{"formula": "BN", "sg": "F-43m, cubic", "case": "Ni at the B position, charge 0, spin 3/2, about Td symmetry, nucleus: Ni with 4 N at 1.79 Å, part of the defect and with the most spin", "xc": "PBEsol on HSE06 geometries", "remark": "not checked against measurements", "nickel-61 quadrupolar coupling constant C_Q [MHz]": 0.00}
{"formula": "monoclinic ZrO2", "sg": "P2_1/c, monoclinic", "case": "Ni at the Zr position, charge -1, spin 1/2, about C1 symmetry, nucleus: Ni with 6 O at 1.86 to 2.19 Å, part of the defect and with the most spin", "xc": "PBEsol on HSE06 geometries", "remark": "not checked against measurements", "nickel-61 quadrupolar coupling constant C_Q [MHz]": -32.5}
{"formula": "sinoite (Si2N2O)", "case": "Ni at the Si position, charge 0, spin 2, about C1 symmetry, nucleus: Ni with 1 O at 1.77 Å and 3 N at 1.84 to 1.90 Å, part of the defect and with the most spin", "xc": "HSE06", "remark": "not checked against measurements", "nickel-61 quadrupolar coupling constant C_Q [MHz]": -20.5, "electric field gradient asymmetry parameter": 0.40}
{"formula": "C", "sg": "Fd-3m, cubic", "case": "Ni on a lattice site, charge +1, spin 1/2, about C2v symmetry, nucleus: Ni with 4 C at 1.75 to 1.78 Å, part of the defect and with the most spin", "xc": "DD-PBE0 on HSE06 geometries", "remark": "not checked against measurements", "nickel-61 quadrupolar coupling constant C_Q [MHz]": -61.5}